DFT results

Q: What does HSE06+D3 give for YCu₂ScTe₄ (P3m1)?
A: The heat of formation is -1.0 eV per atom.

Q: What does phonons alone in PBEsol, at 300 K give for LaGeBi (Cmcm)?
A: The electron mean free path at 300 K is 12.6 nm.

Q: What does HSE give for Na₂PtO₂ (Immm)?
A: The computed energy band gap is 3.1 eV.

Task: estimate the r2SCAN, for the best-conducting or the mean polarisation result for ThCr2Si2-type SrPd₂Sb₂.
Answer: lowest plasmon energy for the electric field along the most conductive direction or averaged over directions 12.00 eV

Task: estimate the r²SCAN result for rhenium(IV) oxide (ReO₂) (C2/c).
Answer: heat of formation -1.4 eV per atom
In the lab, ReO2 (phase not stated) shows a formation enthalpy of -103.4 kcal/mol (298 K).

Task: estimate the r2SCAN, for the best-conducting or the mean polarisation result for Y2BiTh2O6 (I4/mmm).
Answer: lowest plasmon energy for the electric field along the most conductive direction or averaged over directions 1.82 eV

Q: What does Boltzmann equation in r2SCAN+rVV10 give for KSb (P2₁/c)?
A: The κl,avg (300 K, phonon BTE, r2SCAN) is 0.76 W/(m·K), the worst-direction phonon thermal conductivity kph at 300 K (Boltzmann transport, r2SCAN) is 0.61 W/(m·K) and the ratio of maximum to minimum directional lattice thermal conductivity at 300 K from the Boltzmann transport equation with the r2SCAN functional is 1.63.

Q: What does r²SCAN give for PdAuAl4 (P4/mmm)?
A: The transparency bandwidth above the lowest plasmon energy is 0.00 eV, the hyperbolic bandwidth is 0.00 eV, the metric chroma (C*) is 60, the lightness L* is 89, the a* (redness/greenness) is -2 and the CIE b* is 60.

Q: What does r²SCAN give for diiron triselenide (Fe₂Se₃) (Imm2)?
A: The magnetic moment is 0.0 μ_B/atom.

Q: What does r2SCAN+D4 give for ScZr2O5Br (P21/c)?
A: The magnetic moment is 0.0 μ_B/atom.

Task: estimate the r2SCAN, from the optical spectrum result for CsOs₃O₉ (P6/mmm) (wavelength: 633, thickness: 10).
Answer: free-carrier plasma frequency ωp 4.98 eV

Q: What does r²SCAN give for ThMg2 (Fd-3m)?
A: The ρ is 5.95 g/cm³, the signed distance to the hull of all other phases (positive above) is 4 meV per atom, the cohesion energy is 3.12 eV per atom and the density of states at the Fermi energy is 0.84 per eV per atom.

Q: What does GGA-PBEsol give for RbHTeO3 (P1)?
A: The ρ is 3.94 g/cm³.

Task: estimate the r²SCAN result for Sr₂BiTaO₆ (P2₁/c).
Answer: magnetic moment 0.0 μ_B/atom

Q: What does r²SCAN give for Ti₂In₅ (P4/mbm)?
A: The largest local moment is 0.82 μB, the magnetization is 0.00 T, the magnitude of the spin polarisation P at the Fermi energy is 0.0 % and the min(E_non-FM) − EFM is -16 meV per magnetic atom.

Task: estimate the r²SCAN result for ordered ZrBr₀.₅Cl₀.₅ (R3m) (temperature: 300).
Answer: thermopower of the undoped material at 300 K agreed on by both scattering models 0 uV/K